Computed values

| compound | space group | system | method | remark | result |
|---|---|---|---|---|---|
| Ti₃Fe₅ | Im3̄m | - | DFT (r2SCAN) | doubtful | average DOS within approximately ±0.2 eV of the Fermi level 0.449 states/eV per atom; near-EF spin polarization -24.61 %; highest spin moment of any atom 2.655 Bohr magnetons |
| half-Heusler IrMnSb | F-43m | +2.25% biaxial strain in the (111) plane | DFT-PBE | - | average DOS within approximately ±0.2 eV of the Fermi level 0.601 states/eV per atom; average electron speed at the Fermi level 4.171 10⁵ m/s; near-EF spin polarization 18.50 %; highest spin moment of any atom 4.009 Bohr magnetons; E(ε) − E(0) 10.74 meV per atom; ⟨σ∥⟩ (tension positive) 3.901 GPa |
| HfTa₃Si₄ | Pmm2 | - | rev-vdW-DF2 | - | average DOS within approximately ±0.2 eV of the Fermi level 0.410 states/eV per atom |
| GaInB2N4 | P4/mmm | - | DFT-PBEsol | - | average DOS within approximately ±0.2 eV of the Fermi level 0.091 states/eV per atom |